When W self-diffusion along the Σ9 (221)[1-10] symmetric tilt grain boundary in bcc W is calculated with DFT-r2SCAN (remark: this method missed its lab check), the activation energy including any defect formation (along [1-10]) is 1.63 eV and the activation energy including any defect formation (along [11-4]) is 2.68 eV.
We ran harmonic transition-state theory on rev-vdW-DF2 on the splitting of surface-bound SiH2Cl2 into adsorbed SiHCl2 and one hydrogen adatom on the silicon-terminated (10-12) face of TaSi2 precovered with 15.7 fluorine atoms per square nanometer (A = 1.53 nm²) (remark: this method missed its lab check on clean surfaces' barriers; the layer has a lower arrangement that the search missed; the surface itself rearranges; counts from the reactant's rearranged layer; the search may have missed a lower arrangement of the layer; may include a further rebuilding of the surface) and found that its log10 of the reaction probability per collision from the gas (300 °C, if the layer doesn't block it) is -16.3.